With optB88-vdW//rev-vdW-DF2, we obtain for Ni(cyclo[C(CHCH3)CHCHCHCH]) adsorbed on Al-terminated NiAl(100) (remark: the same calculation in rev-vdW-DF2 missed its lab check) a formation energy E_f with respect to solid nickel and gaseous CH4 and H2 of 4.69 eV.